DFT results

iridium (Ir) (Fm-3m), interstitial hydrogen atom, alternative low-energy site, H coordinated by 4 Ir, 1.67 Å from the nearest ideal Ir position; DFT (r2SCAN); closest H-Ir contact: 1.77 angstrom